Computed values

clean MgO(100) surface, one impact of a neutral 25 eV Ar atom, along the surface normal, aimed 0.1 Å off the outermost atom (O), line of flight 0.09 Å from O at the top and 0.10 Å from Mg 2.1 Å down from the top, substrate at 0 K / r2SCAN molecular dynamics (remark: not checked against measurements; the total energy wasn't well conserved; one trajectory, not a mean) / kinetic energy retained by the reflected argon: 3.58 eV / final-to-initial energy ratio of scattered Ar: 14.3 %
Mo(110), with half a layer of O in threefold hollows (2×1), one impact of a neutral 15 eV Ar atom, incident along the normal, on a line that passes 0.97 Å from Mo 0.1 Å below the top and 1.70 Å from Mo at the top, slab at 0 K / r2SCAN molecular dynamics (remark: not checked against measurements; one trajectory, not a mean) / kinetic energy retained by the reflected argon: 5.19 eV / final-to-initial energy ratio of scattered Ar: 34.6 % / exit angle of the scattered Ar from the surface normal: 26 deg / scattering angle of reflected Ar relative to the incident direction: 154 deg
W(110) surface, bare before 14.2 F per nm² were added, one impact of a neutral 25 eV Ar atom, incident along the normal, aimed at a point 0.1 Å from the middle of the widest gap between the top atoms, on a line that passes 1.92 Å from F 1.6 Å above the top and 1.74 Å from F 1.2 Å above the top, slab at 0 K / r2SCAN molecular dynamics (remark: not checked against measurements; one trajectory, not a mean) / kinetic energy retained by the reflected argon: 8.98 eV / final-to-initial energy ratio of scattered Ar: 35.9 % / exit angle of the scattered Ar from the surface normal: 11 deg / scattering angle of reflected Ar relative to the incident direction: 169 deg
Cu(111) surface, bare before 9.1 Cl per nm² were added, one impact of a neutral 50 eV Ar atom, θ = 0°, impact point 0.1 Å from the uppermost Cu atom, impact parameters 1.83 Å and 1.97 Å to two Cl atoms at +1.6 Å and +1.6 Å relative to the top, Ts = 0 K / RPBE molecular dynamics (remark: not checked against measurements; one trajectory, not a mean) / kinetic energy retained by the reflected argon: 2.16 eV / final-to-initial energy ratio of scattered Ar: 4.3 %